[HSE] rhombohedral BaNiF6 (barium hexafluoronickelate(IV)) (space group R-3m), (11-20) slab, 7.3 Å thick film: calculated Eg^dir = 4.253 eV
[GGA-PBEsol] tetragonal Ag2AlBSe4 (100) surface (space group I-4), 14.4 Å thick film: calculated Eg^dir = 0.913 eV
[r2SCAN+SOC] tetragonal Sn2HgS3 (100) surface (space group I4/mmm), 3.9 Å thick film: calculated Eg^dir = 1.671 eV
[HISS+SOC] Pb3S2I2 (space group C2/m), (001) surface, 16.2 Å film: calculated Eg^dir = 1.874 eV
[AM05] Cd3HgS2Te2 (space group P3m1), (11-20) surface, 8.7 Å film: calculated Eg^dir = 1.542 eV
[HSE] monoclinic Cs2SrSn2Se4 (010) surface (space group C2/m), 8.5 Å thick film (remark: doubtful: the cells may differ in a second way, such as a distortion that only some of them made, so their differences needn't come from the stated change): calculated Eg^dir = 1.906 eV
[r²SCAN] tetragonal RhNbO4 (110) surface (space group I4_1md), 11.9 Å thick film: calculated Eg^dir = 0.880 eV
[HSE] hexagonal RbZnP (space group P6_3/mmc): calculated Eg^dir = 1.405 eV, hole eff. mass (directional harmonic avg.) = 0.228 m₀